formula; case; theory; remark; result
SiO2-on-silicon system with (001) substrate orientation; "Si atom (bonded to 1 S at 2.18 Å and 3 Si at 2.33 to 2.41 Å; bonded to the added S; 0.8 Å into the Si from the interface) at a Si dangling bond (backed by three Si, a model of the Pb1 centre) with added S (charge +1; at the interface) in a stack"; HSE06 ΔSCF; "atoms' shifts narrowly missed their lab check; one small model of the interface; the frozen core made Si's shifts 12% too large in test molecules"; Si 2p core-level shift relative to the mean binding energy inside defect-free Si 0.89 eV
monoclinic-phase (001) HfO2 on top of a-SiO2; "Si atom (bonded to 3 O at 1.62 to 1.65 Å and 1 Si at 2.32 Å; 1.3 Å from the defect's centre; 5.2 Å into the amorphous SiO2 from the interface) at an O vacancy (charge 0; 6.2 Å into the amorphous SiO2 from the interface) in a stack"; r²SCAN ΔSCF on HSE06 geometries; "atoms' shifts narrowly missed their lab check; one small model of the interface; the frozen core made Si's shifts 12% too large in test molecules"; E_B(Si 2p, with defect) − E_B(Si 2p, same atom without defect) -0.72 eV
nitrided SiO2 on the polar faces of 4H-SiC; "Si atom (bonded to 1 H at 1.48 Å and 3 C at 1.88 Å; bonded to the added H; 0.8 Å into the 4H-SiC from the interface at the Si face (0001) of 4H-SiC) at an O vacancy with added 2 H (charge +2; 1.3 Å into the amorphous SiO2 from the interface at the Si face (0001) of 4H-SiC) in a stack"; HSE06 ΔSCF; "atoms' shifts narrowly missed their lab check; one small model of the interface; the frozen core made Si's shifts 12% too large in test molecules"; Si 2p binding energy minus its average over interior sites of the 4H-SiC without the defect 0.74 eV
HfO2/SiO2 on Si0.75Ge0.25(001) pseudomorphically strained to Si; "Si atom (bonded to 1 H at 1.47 Å, 2 Si at 2.31 to 2.33 Å and 1 Ge at 2.39 Å; bonded to the added H; 1.5 Å into the Si0.75Ge0.25 from the Si0.75Ge0.25/SiO2 interface at the channel's upper face) at a Si vacancy with added 4 H (charge 0; 3.0 Å into the Si0.75Ge0.25 from the Si0.75Ge0.25/SiO2 interface at the channel's upper face) in a stack"; r²SCAN ΔSCF on HSE06 geometries; "atoms' shifts narrowly missed their lab check; one small model of the interface; the alloy is an ordered stand-in; the frozen core made Si's shifts 12% too large in test molecules"; E_B(Si 2p, with defect) − E_B(Si 2p, same atom without defect) -0.01 eV
a-SiO2/a-InGaZnO4 stack (model 2); "Si atom (bonded to 1 F at 1.57 Å and 3 O at 1.61 to 1.64 Å; bonded to the added F; 5.8 Å into the amorphous SiO2 from the other interface) at an O vacancy with added 2 F (charge 0; 5.3 Å into the amorphous SiO2 from the interface) in a stack"; HSE06 ΔSCF; "atoms' shifts narrowly missed their lab check; one small model of the interface; the frozen core made Si's shifts 12% too large in test molecules"; E_B(Si 2p, with defect) − E_B(Si 2p, same atom without defect) 0.20 eV
SiO2-covered Si3N4; "Si atom (bonded to 4 O at 1.62 to 1.64 Å; 2.8 Å from the defect's centre; 3.7 Å into the amorphous SiO2 from the other interface) at an O vacancy (charge +2; 5.1 Å into the amorphous SiO2 from the interface) in a stack"; PBEsol ΔSCF on HSE06 geometries; "atoms' shifts narrowly missed their lab check; one small model of the interface; the frozen core made Si's shifts 12% too large in test molecules"; "E_B(Si 2p, with defect) − E_B(Si 2p, same atom without defect) 1.13 eV; initial-state Si 2p binding energy shift relative to the same atom in the defect-free structure 1.14 eV; screening part of the defect-induced Si 2p core-level shift (same atom, with vs. without the defect) -0.01 eV"
HfO2 on Si(001) with an interfacial SiO2 layer; "Si atom (bonded to 1 O at 1.61 Å and 3 Si at 2.33 to 2.35 Å; bonded to the added O; 7.5 Å into the Si from the Si/SiO2 interface at the channel's upper face) at interstitial O (charge 0; 6.5 Å into the Si from the Si/SiO2 interface at the channel's upper face) in a stack"; HSE06 ΔSCF; "atoms' shifts narrowly missed their lab check; one small model of the interface; the frozen core made Si's shifts 12% too large in test molecules"; Si 2p core-level shift relative to the mean binding energy inside defect-free Si 0.55 eV
HfO2-on-silicon system with (001) substrate orientation; "Si atom (bonded to 2 O at 1.63 to 1.64 Å and 2 Si at 2.33 Å; bonded to the added O; 0.6 Å into the Si from the interface) at a Si dangling bond (backed by two Si and one O) with added OH (charge 0; 0.4 Å into the amorphous HfO2 from the interface) in a stack"; HSE06 ΔSCF; "atoms' shifts narrowly missed their lab check; one small model of the interface; the frozen core made Si's shifts 12% too large in test molecules"; Si 2p core-level shift relative to the mean binding energy inside defect-free Si 1.29 eV